Simulation summary

At the r2SCAN meta-GGA level, ε-Bi2O3 (space group Pccn) (+1% biaxial strain in the (100) plane) shows a ΔE vs. the undeformed cell of 0.937 meV/atom and a mean in-plane stress σ_∥ (positive = tensile) of 0.933 GPa.
According to PBE+D4, carbon (space group Fd-3m) ((111) biaxial strain, ε_∥ = +1.5%, ε_⊥ = 0) has a ΔE vs. the undeformed cell of 9.690 meV/atom and a mean in-plane stress σ_∥ (positive = tensile) of 17.68 GPa.
According to PET-OMAD-S (machine-learned potential), Mo2WN3 (space group Cmc2_1) ((001) biaxial strain, ε_∥ = +1.5%, ε_⊥ = 0) has a ΔE vs. the undeformed cell of 10.29 meV/atom and a mean in-plane stress σ_∥ (positive = tensile) of 10.86 GPa.
According to PET-OMat-S (machine-learned potential), GeSi5N8 (space group R-3m) (under biaxial strain of -3% in the (0001) plane) has a ΔE vs. the undeformed cell of 39.40 meV/atom and a mean in-plane stress σ_∥ (positive = tensile) of -25.88 GPa.
According to SevenNet-0 (machine-learned potential), LuRbSe2 (space group R-3m) (shear strain of +6.75% between the [11-20] and [1-100] directions) has a ΔE vs. the undeformed cell of 9.635 meV/atom and a stress in shear of 1.526 GPa.
At the PET-OMAD-S (machine-learned potential) level, a sheet of SnZrSe4 (uniaxial ε = +1% along the shortest lattice translation) shows a ΔE vs. the undeformed cell of 0.690 meV/atom and an in-plane uniaxial stress (+ tensile, − compressive) of 0.525 N/m.
According to GFN1-xTB (tight binding), SiGe3 (space group P-4m2) (-3% biaxial strain in the (001) plane, other dimensions held) has a ΔE vs. the undeformed cell of 24.20 meV/atom and a mean in-plane stress σ_∥ (positive = tensile) of -5.865 GPa.
At the DFT (PBEsol) level, Ti2PbSrO6 (space group Pmm2) (under biaxial strain of +2.4% in the (100) plane) shows a ΔE vs. the undeformed cell of 7.921 meV/atom and a mean in-plane stress σ_∥ (positive = tensile) of 4.254 GPa.
According to DFT (PBEsol), CoNiO3 (space group R-3) (-3% biaxial strain in the (0001) plane) (remark: doubtful) has a ΔE vs. the undeformed cell of 20.88 meV/atom.
At the LAK level, tetragonal LaOCl (space group P4/nmm) (+4.5% biaxial strain in the (100) plane) shows a ΔE vs. the undeformed cell of 27.89 meV/atom and a mean in-plane stress σ_∥ (positive = tensile) of 4.686 GPa.
At the DFT-LDA level, Al5CuMoW (space group P4/mmm) (under biaxial strain of +0.8% in the (001) plane) shows a ΔE vs. the undeformed cell of 2.237 meV/atom and a mean in-plane stress σ_∥ (positive = tensile) of 3.073 GPa.
According to r2SCAN meta-GGA, Ti3Sr2BaO9 (space group P-3m1) (under biaxial strain of +1.5% in the (0001) plane) has a ΔE vs. the undeformed cell of 6.251 meV/atom and a mean in-plane stress σ_∥ (positive = tensile) of 5.659 GPa.
At the DFT (PBE) level, stannite-type copper cadmium tin selenide ((001) biaxial strain, ε_∥ = +3%, ε_⊥ = 0) (remark: doubtful) shows a ΔE vs. the undeformed cell of 12.82 meV/atom and a mean in-plane stress σ_∥ (positive = tensile) of 3.112 GPa.
According to PBE+D3, cubic ceria (under biaxial strain of +1% in the (111) plane) has a ΔE vs. the undeformed cell of 1.682 meV/atom and a mean in-plane stress σ_∥ (positive = tensile) of 1.939 GPa.
According to CHGNet 0.3.0 (machine-learned potential), 39R-silicon carbide (+1.5% uniaxial strain parallel to [0001]) has a ΔE vs. the undeformed cell of 1.379 meV/atom and an axial stress under uniaxial loading (tensile positive) of 2.906 GPa.
According to DFT-LDA, orthorhombic barium titanate ((001) biaxial strain, ε_∥ = +3.6%, ε_⊥ = 0) has a ΔE vs. the undeformed cell of 37.31 meV/atom and a mean in-plane stress σ_∥ (positive = tensile) of 12.21 GPa.
According to MACE-MPA-0 (machine-learned potential), tetragonal SRO (space group I4/mcm) (under biaxial strain of -1% in the (001) plane) has a ΔE vs. the undeformed cell of 1.368 meV/atom and a mean in-plane stress σ_∥ (positive = tensile) of -1.751 GPa.
According to GFN1-xTB (tight binding), W2S3Se (space group Cm) (-1.5% uniaxial strain parallel to [010]) has a ΔE vs. the undeformed cell of 2.432 meV/atom and an axial stress under uniaxial loading (tensile positive) of -3.088 GPa.
According to PET-MAD-S 1.6 (machine-learned potential), AlCu7 (space group R-3m) ((11-20) biaxial strain, ε_∥ = -2.4%, ε_⊥ = 0) has a ΔE vs. the undeformed cell of 14.11 meV/atom and a mean in-plane stress σ_∥ (positive = tensile) of -8.382 GPa.
According to PBE+D3(BJ), hcp Ag (space group P63/mmc) (+3% biaxial strain in the (0001) plane, other dimensions held) (remark: doubtful) has a ΔE vs. the undeformed cell of 20.77 meV/atom.
At the MACE-MPA-0 (machine-learned potential) level, Mg2ZnHgSTe3 (space group Pmm2) (+0.5% biaxial strain in the (001) plane) shows a ΔE vs. the undeformed cell of 0.201 meV/atom and a mean in-plane stress σ_∥ (positive = tensile) of 0.205 GPa.
According to Stillinger-Weber (force field), a sheet of molybdenum diselenide (biaxial in-plane strain ε = -0.5%) has a ΔE vs. the undeformed cell of 0.677 meV/atom and a mean normal membrane stress (tension positive) of -0.692 N/m.
According to optB88-vdW, ZnCd2Pt (space group P4/mmm) (+2% [001] uniaxial strain, lateral dimensions fixed) (remark: doubtful) has a ΔE vs. the undeformed cell of 3.704 meV/atom.
At the MACE-MPA-0 (machine-learned potential) level, NbGaSr3O7 (space group I4mm) ((001) biaxial strain, ε_∥ = +2%, ε_⊥ = 0) shows a ΔE vs. the undeformed cell of 10.16 meV/atom and a mean in-plane stress σ_∥ (positive = tensile) of 5.396 GPa.
At the DFT (PBEsol) level, Al2Ga2SbAs3 (space group Amm2) (+1.5% [010] uniaxial strain, lateral dimensions fixed) shows a ΔE vs. the undeformed cell of 2.052 meV/atom and an axial stress under uniaxial loading (tensile positive) of 1.785 GPa.
At the PBE+D3(BJ) level, titanium tetrachloride (space group P2/c) (under biaxial strain of -0.8% in the (001) plane) shows a ΔE vs. the undeformed cell of 0.528 meV/atom and a mean in-plane stress σ_∥ (positive = tensile) of -0.194 GPa.
According to PET-OMat-S (machine-learned potential), Al2InSc2N5 (space group C2/m) ((010) biaxial strain, ε_∥ = +1%, ε_⊥ = 0) has a ΔE vs. the undeformed cell of 3.028 meV/atom and a mean in-plane stress σ_∥ (positive = tensile) of 4.460 GPa.
At the GFN1-xTB (tight binding) level, Ge7Sn (space group P3m1) ((0001) biaxial strain, ε_∥ = +3%, ε_⊥ = 0) shows a ΔE vs. the undeformed cell of 18.48 meV/atom and a mean in-plane stress σ_∥ (positive = tensile) of 3.689 GPa.
At the PET-OMat-S (machine-learned potential) level, cadmium sulfide (space group P3m1) ((0001) biaxial strain, ε_∥ = +3%, ε_⊥ = 0) shows a ΔE vs. the undeformed cell of 16.99 meV/atom and a mean in-plane stress σ_∥ (positive = tensile) of 3.236 GPa.
At the DFT (PBEsol) level, SnPbSSe (space group R3m) (under biaxial strain of +1.6% in the (0001) plane) shows a ΔE vs. the undeformed cell of 3.064 meV/atom and a mean in-plane stress σ_∥ (positive = tensile) of 1.224 GPa.
According to DFT (PBEsol), In4NP2Sb (space group P-4m2) (+2.25% shear strain between [001] and [100]) has a ΔE vs. the undeformed cell of 1.260 meV/atom and a stress in shear of 0.717 GPa.
At the PBE+D3(BJ) level, indium sulfide (space group R-3m) (+1% uniaxial strain parallel to [1-100]) shows a ΔE vs. the undeformed cell of 0.618 meV/atom and an axial stress under uniaxial loading (tensile positive) of 0.910 GPa.